Calculated properties

wurtzite GaAs, +3% (11-20) biaxial strain by DFT-HSE06 → lowest zone-center optical phonon frequency (negative if imaginary) 64.47 1/cm